First-principles data

Crystal & System & Method & Remark & Shortest Ti–Cl bond [Å] & Distance from Ti to its farthest bonded Cl neighbor [Å] & Shortest Ti–Pt bond length to the surface [Å] & Length of the longest bond from titanium to surface platinum [Å] & Height along the surface normal, measured from the adsorbate-free slab's topmost heavy atom [Å] \\
\hline
adsorbate-free Pt(111) & Ti atom (in Cl3Ti; bonded to 3 Cl, and to 3 Pt of the surface) of the adsorbed product of the step TiCl4 → TiCl3* + Cl*, θ = 0.94 nm⁻² & r²SCAN+rVV10 & the program warned about the relaxation's electronic state; the product may have lower forms & 2.19 & 2.28 & 2.37 & 2.95 & 2.2 \\